Calculated properties

ZrRu4Ga3 (space group P4/mmm); MACE-MPA-0 (machine-learned potential); mean atomic volume 14.9 Å³/atom
Ca3MgAg2 (space group P4/mmm); r2SCAN+SOC; average DOS within approximately ±0.2 eV of the Fermi level 0.769 states/eV per atom
IrSnTe4 (space group C2/m), ε_[001] = +3%, uniaxial; r2SCAN+SOC; average DOS within approximately ±0.2 eV of the Fermi level 0.386 states/eV per atom
NbV2S6 (space group R-3); HSEsol; maximum site-projected spin moment 1.437 μB
Sc6AlN7 (space group Immm); DFT (r2SCAN) (remark: doubtful); effective mass of electrons 0.27 m_0
Ga2Al2PBi3 (space group R3m); PET-MAD-S 1.6 (machine-learned potential); compression modulus 48 GPa
Be2SnSiAs4 (space group I-4); DFT (PBEsol) (remark: doubtful); average ε∞ 12.36; zero-frequency electronic refractive index (directional average) 3.515
L12 FePt3 (space group Pm-3m), -1.6% biaxial strain in the (001) plane; MEAM (force field) (remark: not the ground state); strain energy per atom 5.840 meV/atom; avg. in-plane stress (+ = tension) -4.314 GPa